Q: What does DFT-PBEsol give for ordered In$_{0.2}$Ga$_{0.8}$Sb [I-4m2]?
A: The calculated electronic band gap is 0.00 eV.

Task: estimate the HSEsol result for BePb3S2Te2 [R3m].
Answer: calculated direct gap E$_{g}$,dir 1.182 eV and direction-averaged hole mass m$_{h}$ (harmonic mean) 0.561 m0

Q: What does SCAN+rVV10 give for LiSiNO [R3m]?
A: The conduction-band effective mass is 0.47 m0.

Task: estimate the PBEsol+SOC result for AuInTe$_{2}$ [I-42m] (remark: doubtful: it includes the strain energy of another functional's geometry).
Answer: formation energy -0.14 eV per atom

Q: What does DFT-r2SCAN give for RhCu$_{2}$In [Cmmm]?
A: The V/N is 14.2 A^3/atom.

Task: estimate the DFT-HSE06 result for ZrTi2S5Se [Cm] (on the lattice of ZrSn2S5Se).
Answer: calculated electronic band gap 1.23 eV

Task: estimate the HSE12 result for AuAgZnIn [F-43m].
Answer: frequency of the lowest Γ-point optical mode (negative values denote imaginary frequencies) 79.01 cm^-1

Q: What does HISS give for CsSnH2Br [Cm] (remark: without LO-TO splitting)?
A: The highest-frequency Γ mode without LO–TO splitting is 1651 cm^-1.

Q: What does rVV10 give for H$_{2}$InIBr$_{4}$ [P1]?
A: The formation energy is -0.64 eV per atom.

Q: What does optB88-vdW give for In$_{4}$AlAsBi$_{4}$ [R3m] (remark: doubtful: it includes the strain energy of another functional's geometry)?
A: The formation energy is 0.02 eV per atom.

Task: estimate the PET-MAD-S 1.6 (machine-learned potential) result for YAu$_{2}$Al$_{2}$ [I4/mmm].
Answer: bulk elastic modulus 107 GPa

Q: What does SevenNet-l3i5 (machine-learned potential) give for ZrGeSb [P4/nmm] (+1% [001] uniaxial strain)?
A: The V/N is 21.5 A^3/atom.

Q: What does DFT-PBEsol give for Nb2RhNiCu2Al2 [P-4m2]?
A: The electronic DOS in a window of about ±0.2 eV centered on the Fermi energy is 0.419 states/eV per atom, the shear modulus (VRH average) is 48.91 GPa, the Young's modulus E in the Hill approximation is 135.1 GPa, the stiffness matrix element C11 is 284.4 GPa, the stiffness matrix element C12 is 105.9 GPa and the stiffness matrix element C13 is 177.8 GPa.

Q: What does DFT (LDA) give for CdHgZn$_{2}$Te$_{4}$ [P-42m]?
A: The formation energy is -0.33 eV per atom.

Task: estimate the DFT-r2SCAN result for YRu$_{2}$P$_{2}$ [I4/mmm].
Answer: basal-plane resistivity due to electron-phonon scattering at room temperature 31.46 μΩ-cm, ρ$_{c}$ (phonon-limited, 300 K) 13.06 μΩ-cm, λ 0.416 and electron mean free path at room temperature 8.592 nm

Task: estimate the SevenNet-0 (machine-learned potential) result for Ta$_{2}$O$_{5}$ [Cmmm] (under biaxial strain of +3.6% in the (100) plane).
Answer: strain energy 48.45 meV atom⁻¹ and average in-plane stress (tensile positive) 14.25 GPa

Task: estimate the MACE-MPA-0+D3(BJ) (machine-learned potential) result for chalcopyrite CdSnAs2 [I-42d] (-0.8% biaxial strain in the (110) plane) (remark: without LO-TO splitting).
Answer: highest-frequency Γ mode without LO–TO splitting 223 cm^-1

Q: What does PET-OMAD-S+D3(BJ) (machine-learned potential) give for CsKCa$_{2}$Sb$_{2}$ [P4mm]?
A: The bulk elastic modulus is 22 GPa.

Q: What does DFT-PBEsol give for CsSrH$_{2}$F [P4/mmm] (under biaxial strain of +2% in the (001) plane)?
A: The calculated electronic band gap is 2.51 eV.

Q: What does DFT-PBEsol give for Y$_{2}$C$_{3}$N$_{6}$ [C2/m]?
A: The conduction-band effective mass is 0.78 m0.

Task: estimate the DFT-PBEsol result for Pt$_{2}$SiGe$_{2}$ [Cm].
Answer: formation energy -0.27 eV per atom

Task: estimate the DFT-PBEsol result for KAlC$_{2}$O$_{6}$ [R-3].
Answer: shear modulus (VRH average) 37.44 GPa, Young's modulus E in the Hill approximation 94.19 GPa, stiffness matrix element C11 195.0 GPa, stiffness matrix element C12 36.79 GPa and stiffness matrix element C13 37.75 GPa

Q: What does WC give for BaCaZnBiAs [Cmc21]?
A: The calculated electronic band gap is 0.00 eV.

Q: What does DFT-r2SCAN give for ordered Mg$_{0.5}$Zn$_{0.5}$S [P3m1] (at a pressure of 4 GPa)?
A: The relative volume change is -5.082 %.